First-principles data

## Pt$_2$Te$_3$ (space group R$\bar{3}$m)
r2SCAN+rVV10 results
CIE L*: 85
CIELAB a*: -2
CIELAB b*: 8
C* value in CIELAB color space: 9

## Ca$_4$RhGa (space group C2/c)
r2SCAN results
CIE L*: 80
CIELAB a*: -2
CIELAB b*: 8
C* value in CIELAB color space: 8

## Au$_3$SiBi (space group Imma)
r2SCAN results
CIE L*: 83
CIELAB a*: -2
CIELAB b*: 1
C* value in CIELAB color space: 2

## LiLaSb$_2$ (space group P4/nmm)
r2SCAN+rVV10 results
CIE L*: 68
CIELAB a*: 2
CIELAB b*: -6
C* value in CIELAB color space: 6